FeTaO4 [C2/m]
functional: r²SCAN+U and HSE06
strongest infrared line: 466 cm-1
strongest infrared line's intensity: 1721 km/mol
total infrared intensity: 8243 km/mol
highest polar longitudinal frequency: 1013 cm-1